B6N2P2SbAs in #1 was studied in DFT (PBEsol), where its formation energy per atom equals -0.2 eV per atom. Ba2SbH in #129 was studied in DFT (LDA), where its formation energy per atom equals -1.0 eV per atom. Li3SbS4 in #215 was studied in PET-OMAD-S (machine-learned potential), where its formation energy per atom equals -0.8 eV per atom. Sc4HfCd in #123 was studied in r²SCAN+rVV10, where its formation energy per atom equals -0.1 eV per atom. Within DFT (r2SCAN), InB2AlSb4 in R3m is found to have a formation energy per atom of 0.3 eV per atom. ordered Ba0.25Sr0.75S in #65 was studied in DFT (r2SCAN), where its formation energy per atom equals -2.5 eV per atom. Within hybrid DFT (HSE06), NaBiSn2O6 in R3 is found to have a formation energy per atom of -1.5 eV per atom. Au2AgCoIn2 in #115 was studied in hybrid DFT (HSE06) (remark: not the ground state), where its formation energy per atom equals -0.1 eV per atom. La2PtCu in Amm2 was studied in DFT (LDA), where its formation energy per atom equals -0.6 eV per atom. Ca3Ga2As4 in #15 was studied in DFT (r2SCAN), where its formation energy per atom equals -1.0 eV per atom. Within PBEsol+SOC, Pb2Si3 in #166 (remark: doubtful: it includes the strain energy of another functional's geometry) is found to have a formation energy per atom of 0.4 eV per atom. Zn2CdGe3As6 in #5 was studied in DFT (LDA) (remark: doubtful: it includes the strain energy of another functional's geometry), where its formation energy per atom equals -0.1 eV per atom.